Calculated properties

Compound, System, Theory, Remark, Binding energy (positive if bound) relative to interstitial H 5.8 Å into the amorphous InGaZnO4 (Fermi level at the VBM of amorphous InGaZnO4) [eV], Binding energy (positive if bound) relative to interstitial H 5.8 Å into the amorphous InGaZnO4 (Fermi level at mid-gap of amorphous InGaZnO4) [eV]
defect complex of an oxygen vacancy and an added hydrogen atom near the a-HfO2/a-InGaZnO4 heterointerface, 6.3 Å into the a-InGaZnO4 from interface 1, HSE06 hybrid DFT, one site in one model; a nearby site is lower; a lower state of another sort isn't counted; a lower structure may be missing; the passivant doesn't stay bonded at the defect; includes a wider rearrangement of the stack; its depth differs with its charge; not checked against measurements, -0.29, -0.29